Calculations on S on Si's site with added H near the interface of pseudomorphic Si0.75Ge0.25 on Si(001) (Si0.75Ge0.25 side of interface 1, d = 3.3 Å) with HISS (remark: one site in one model; not checked against measurements) yield a passivation energy ΔE_pass w.r.t. molecular H2 at EF − E_VBM = Eg/2 in Si0.75Ge0.25 (< 0 if exothermic) of -0.38 eV.
Calculations on Sn on Zn's site with added H near the interface of amorphous Al2O3 on ZnO(11-20) (2.3 Å into the ZnO from interface 1) with r2SCAN (remark: one site in one model; not checked against measurements) yield a passivation energy ΔE_pass w.r.t. molecular H2 at EF − E_VBM = Eg/2 in ZnO (< 0 if exothermic) of -0.22 eV.
With HISS, we obtain for defect complex V_O + 2 H near the heterointerface of an amorphous Al2O3 film on amorphous SiO2 (at a depth of 1.2 Å in amorphous Al2O3 from interface 1) (remark: one site in one model; includes a wider rearrangement of the stack; an unsure charge correction; a lower structure may be missing; not checked against measurements) a passivation reaction energy referenced to H2 molecules, with the Fermi level at mid-gap of amorphous Al2O3 (negative = exothermic) of 0.18 eV.
Calculations on an O vacancy with added H near the interface of amorphous La2O3 on amorphous SiO2 (3.1 Å into the amorphous La2O3 from interface 1) with HISS (remark: one site in one model; a lower structure may be missing; the passivant doesn't stay bonded at the defect; includes a wider rearrangement of the stack; not checked against measurements) yield a passivation reaction energy referenced to H2 molecules, with the Fermi level at mid-gap of amorphous La2O3 (negative = exothermic) of -1.33 eV.
Calculations on W_Zn with added H near the a-HfO2/a-InGaZn4O7 interface (at a depth of 2.7 Å in amorphous InGaZn4O7 from interface 1) with r2SCAN (remark: one site in one model; includes a wider rearrangement of the stack; an unsure charge correction; its depth differs with its charge; not checked against measurements) yield a passivation reaction energy referenced to H2 molecules, with the Fermi level at mid-gap of amorphous InGaZn4O7 (negative = exothermic) of -0.94 eV.
With r2SCAN, we obtain for a Si vacancy with added 4 H near the interface of Si2N2O on Si(001) (d_int = 3.5 Å (in Si, from interface #1)) (remark: one site in one model; a broken-symmetry spin state; not checked against measurements) an energy change on passivation, with atoms exchanged with H2 molecules and the Fermi level at the centre of the silicon band gap (negative if energy is released) of -3.62 eV.
Calculations on La_Al with added H near the a-Al2O3/a-InGaZnO4 interface (at a depth of 1.1 Å in amorphous Al2O3 from interface 1) with r2SCAN (remark: one site in one model; includes a wider rearrangement of the stack; not checked against measurements) yield a passivation reaction energy referenced to H2 molecules, with the Fermi level at mid-gap of amorphous InGaZnO4 (negative = exothermic) of -1.65 eV.
With HISS, we obtain for a Si vacancy with added 2 H near the interface of HfO2/SiO2 on Si(001) (3.0 Å into the Si from interface 1, the upper (001) face of Si against SiO2) (remark: one site in one model; a nearby site is lower; a lower state of another sort isn't counted; not checked against measurements) an energy change on passivation, with atoms exchanged with H2 molecules and the Fermi level at the centre of the silicon band gap (negative if energy is released) of -2.18 eV.
Calculations on C_O with added H near the a-HfO2/a-InGaZnO4 interface (at a depth of 3.7 Å in amorphous InGaZnO4 from interface 2) with HSE06 (remark: one site in one model; includes a wider rearrangement of the stack; an unsure charge correction; the passivant doesn't stay bonded at the defect; its depth differs with its charge; not checked against measurements) yield a passivation reaction energy referenced to H2 molecules, with the Fermi level at mid-gap of amorphous InGaZnO4 (negative = exothermic) of -1.41 eV.